DFT results

We ran GGA-PBEsol on Ti2Pt2Co3Cu in Pm and found that its DOS within ~0.4 eV of EF is 0.920 states/eV per atom, its spin polarisation near the Fermi level is -32.90 %, its highest spin moment of any atom is 0.998 Bohr magnetons and its E_mix (ref. TiPtCu₂ and TiPtCo₂, both P21/m) is 12.24 meV atom⁻¹.
We ran HISS on Nb₄TiC₄ in I4/m, #87 and found that its DOS within ~0.4 eV of EF is 0.261 states/eV per atom.
When neutral boron at an interstitial site (Bᵢ) in Al₁₁Co in P-3m1, #164 (supercell size: 48 atoms) is calculated with HSE12s, the DOS within ~0.4 eV of EF is 0.332 states/eV per atom, the spin polarisation near the Fermi level is 4.26 % and the highest spin moment of any atom is 1.867 Bohr magnetons.
When AuCu₂Mg₃Ba₃ in P-6, #174 is calculated with r²SCAN, the DOS within ~0.4 eV of EF is 0.669 states/eV per atom and the E_mix (ref. BaMgAu and BaMgCu, both P-62m) is -0.623 meV atom⁻¹.
We ran HSE06+D3(BJ) on a neutral selenium-on-platinum antisite defect (Se_Pt) (site 1 of 5) in ordered PtS₀.₈Se₀.₆Te₀.₆ in P3m1, #156 (supercell size: 45 atoms) (remark: doubtful: the average over energy may be far from the value at the Fermi level itself, and can even change the other way) and found that its DOS within ~0.4 eV of EF is 0.153 states/eV per atom.
When ZnAg₄La in F-43m, #216 is calculated with BEEF-vdW, the DOS within ~0.4 eV of EF is 0.474 states/eV per atom.
We ran N12 on a neutral In vacancy in MnIn2SnO6 in R-3 (30-atom cell) (remark: not the ground state) and found that its DOS within ~0.4 eV of EF is 0.073 states/eV per atom, its spin polarisation near the Fermi level is 85.66 %, its total magnetic moment per cell is 12 Bohr magnetons and its highest spin moment of any atom is 4.460 Bohr magnetons.
We ran GGA-PBEsol on phosphorus incorporated on the boron sublattice (P_B) in Pt₂SrB in P3₂12, #153 (1/9 substitution) and found that its DOS within ~0.4 eV of EF is 0.333 states/eV per atom.
When a neutral Te vacancy (site 3 of 5) in Hf3Sn2Se5Te5 in P1 (30-atom cell) is calculated with rVV10, the DOS within ~0.4 eV of EF is 0.282 states/eV per atom.
When Ga12Al6ON14As3 in P31m is calculated with AM05, the DOS within ~0.4 eV of EF is 0.155 states/eV per atom.
When tin incorporated on the aluminum sublattice (Sn_Al) in AlZnNi₄Hf₂ in P-3m1, #164 (1/4 substitution) is calculated with MS1, the DOS within ~0.4 eV of EF is 0.574 states/eV per atom.
When Sb₃Te₂Se₂ in C2/m, #12 is calculated with r²SCAN, the DOS within ~0.4 eV of EF is 0.368 states/eV per atom.